DFT results

Within MACE-MPA-0 (machine-learned potential), ordered Sn₂Si₀.₅Ge₀.₅N₄ (Pm, monoclinic) is found to have a shear modulus (Hill average) of 38.58 GPa, a Young's modulus (Hill average) of 106.0 GPa, a Poisson's ratio (Hill average) of 0.373 and a Vickers hardness (empirical estimate) of 5.826 GPa.

Within PBEsol, the (112̄0) surface of Cu₂AsBr (P3m1, trigonal) (5.3 Å thick layer) is found to have a mean distance to the nearest neighbour of 2.327 Å, a distance between the film's outermost nuclei of 4.538 Å and a shortest distance between two atoms of 2.282 Å.

In the lab, Fe3Si (Fm-3m) shows an ordered moment of 2.2 μB (DO3, for Fe, Fe [B] site, 8 Fe neighbours). Fe3Si (Fm-3m) was studied in PBE, where its density of states within about 0.2 eV of the Fermi level equals 0.802 states/eV per atom, its mean Fermi velocity equals 2.308 10⁵ m/s, its spin polarisation near the Fermi level equals 3.31 % and its largest spin moment on one atom equals 2.498 μB.

Within PET-OMat-S (machine-learned potential), AgCuNiSn (Pmn2₁, orthorhombic) (remark: without LO-TO splitting) is found to have a top optical phonon of 196 cm-1.

The (0001) surface of Cu₂Al₃ (P3̄m1, trigonal) (5.1 Å thick layer) was studied in PBE, where its surface energy equals 1.10 J/m2.

The (100) surface of ordered W₀.₅Mo₀.₅Si₂ (Cmmm, orthorhombic) (4.6 Å thick layer) was studied in PBEsol (remark: doubtful: it includes the strain energy of another functional's geometry), where its surface energy equals 2.48 J/m2.

The (111) surface of ruthenium (Fm3̄m, cubic) (6.5 Å thick layer) was studied in PBE, where its surface energy equals 2.24 J/m2.

Within PBEsol, C49 titanium disilicide (Cmcm, orthorhombic) is found to have a density of states within about 0.2 eV of the Fermi level of 0.264 states/eV per atom.

The (100) surface of W₂MoSi₆ (C2/m, monoclinic) (3.9 Å thick layer) was studied in CHGNet 0.3.0 (machine-learned potential), where its surface energy equals 0.79 J/m2.

Within PBEsol, the (110) surface of CsCl-type RuSi (Pm-3m) (6.2 Å film) is found to have a density of states within about 0.2 eV of the Fermi level of 0.525 states/eV per atom.

Within MACE-MPA-0 (machine-learned potential), the (100) surface of Ti2SiGe (Pmn21) (3.7 Å film) is found to have a surface energy of 1.55 J/m2.

Within PBE, a slab cut parallel to the (110) plane of CoFe (~10 Å thick, outermost Fe replaced by Hf) is found to have a work function of 3.71 eV.